Computed values

| crystal | symmetry | case | functional | result |
|---|---|---|---|---|
| scandium indium nitride Sc4InN5 | Immm | +2.4% uniaxial strain along [001] | DFT-r2SCAN | average volume per atom 11.9 A^3/atom |
| Ti-Ta-Ru compound TiTaRu2 | P4/mmm | +1% biaxial strain in the (110) plane | DFT-PBEsol | length of lattice vector a 3.064 Å; c 6.363 Å; density 11.99 g/cm³; mean nearest-neighbour distance 2.650 Å; shortest Ti–neighbor distance in the first coordination shell 2.630 Å; maximum first-shell bond length around titanium 2.667 Å |
| zirconium platinum nickel silicide ZrPtNiSi2 | I-4m2 | - | DFT-PBE | average volume per atom 15.1 A^3/atom |
| indium aluminum nitride InAlN2 | Cm | +1.2% biaxial strain in the (100) plane | PET-OMAD-S (machine-learned potential) | average volume per atom 13.0 A^3/atom |